Simulation summary

According to r2SCAN0, monoclinic As7GeSi8 in P2/m has an energy of formation of -0.10 eV per atom.
At the r2SCAN with the coupling to phonons level, tetragonal AgBe3CoCu5 in P4mm (spin-orbit: if heavy) shows a Sommerfeld coefficient γ in r2SCAN, with any correction for spin-orbit coupling of 7.62 mJ/(mol K²).
At the r²SCAN level, orthorhombic Ca2PbS3 in Cmcm shows an electronic permittivity by r2SCAN of 7.13.
According to r2SCAN+rVV10, harmonic, cubic MnPb3Te4 in Pm-3m has a lowest optical phonon at Γ (negative if imaginary) by r2SCAN of -62 cm⁻¹, a highest phonon at Γ without the LO shift by r2SCAN of 97 cm⁻¹, a lowest phonon among the waves that double the cell (negative if imaginary) by r2SCAN of -64 cm⁻¹, a most imaginary phonon (negative, or 0 if there is none) by r2SCAN of -64 cm⁻¹ and a top of the phonon spectrum by r2SCAN of 121 cm⁻¹.
According to r²SCAN, MgZn2As2 in P-3m1 has a shear modulus of 36 GPa and a Young's modulus of 92 GPa.
At the Meep, on r2SCAN level, CuAlOTe in P4/nmm shows a wire-grid extinction ratio at 365 nm of 17.4 dB and a wire-grid transmittance at 365 nm of 63 %.
According to r2SCAN+rVV10, hexagonal ClHfK2Te2 in P63/mmc (remark: the magnetic order is undecided) has a largest atomic moment of 0.44 μB, a magnetisation of 0.06 T, a size of the spin polarisation at Fermi level of 16 % and a lead of parallel spins over the best other order of 0.0 meV per magnetic atom.
At the r2SCAN+rVV10 level, trigonal Sc2Se6Sn in P-31m shows a ratio of the second-greatest to the greatest of the three principal plasma energies of 0.93, a share of sunlight that a flat surface absorbs of 64 %, a transmittance of daylight through a film 200 nm thick of 1 %, a plasmonic quality −ε1/ε2 at 555 nm of 0.00, a reflectance at 555 nm of 26 % and a contrast of the reflectance between polarisations at 555 nm of 1 points.
According to r2SCAN+rVV10, monoclinic Ga3RbS5 in P21/c has a theoretical Kane energy of the transition across the least direct gap of 0.00 eV.
According to r2SCAN+rVV10, rhombohedral As7LiNa6S14Sc14 in R3 has a net moment of 0.00 μB per atom.
According to r2SCAN+rVV10, an orthorhombic AsReSe(100) slab in Pmn21 has a surface energy of 1.25 J/m².
According to r²SCAN, trigonal Al14Ge2La6Sb19Sn18 in P-3m1 has a shear modulus of 28 GPa and a Young's modulus of 71 GPa.
According to r2SCAN's bands fitted to HSE06's (with spin-orbit coupling), orthorhombic Se4Sn2Zr in Pbam (temperature: 900, bands: hse06, carriers: electrons, doping: 19) has a band gap of the bands used, in HSE06 with spin-orbit coupling of 0.99 eV.
At the G0W0 from r2SCAN (with r2SCAN's spin-orbit coupling added) level, cubic GeMg2S4 in Fd-3m shows a theoretical least direct gap by G0W0 with spin-orbit coupling of 1.83 eV and a theoretical excess of the least direct gap over the band gap by G0W0 with spin-orbit coupling of 0.00 eV.
At the r²SCAN level, skutterudite iridium triphosphide shows a volume of 16.3 Å³ per atom.
According to HSE06, monoclinic AlCsHgSe3 in P21/c has a theoretical least direct gap of 2.94 eV.
According to optB86b-vdW, Nb3As2Te2 in R3m has a density of 7.64 g/cm³, an energy above competing phases of 28 meV/atom and a states at Fermi level of 0.57 per eV per atom.
According to r²SCAN, monoclinic As3Cu2PSi2 in C2 has a theoretical band gap of 0.00 eV.
According to r2SCAN+rVV10, orthorhombic Au2Cs in Immm has a volume of 33.2 Å³ per atom.
According to r²SCAN, hexagonal As12CoFe18Ho5 in P-62m (remark: 4f moments left out) has a largest atomic moment of 3.20 μB, a magnetisation of 0.00 T, a size of the spin polarisation at Fermi level of 0.00 % and a lead of parallel spins over the best other order of -37 meV per magnetic atom.
At the r2SCAN+rVV10 level, cubic F12Hg4NOSb2 in F-43m shows a shear modulus of 25 GPa and a Young's modulus of 67 GPa.
At the r²SCAN level, MgZnF4 in Cmmm shows a net moment of 0.00 μB per atom.
According to r2SCAN+U, Na2CuTiO4 in P-1 (remark: the magnetic order is undecided) has a net moment of 0.12 μB per atom.
At the phonons at Γ and the response to a field (r2SCAN) level, cubic LiLuSn in F-43m (temperature: 300, bands: hse06, carriers: holes, doping: 19) shows a static permittivity, as AMSET was given it of 15.6 and a polar phonon's effective energy of 22 meV.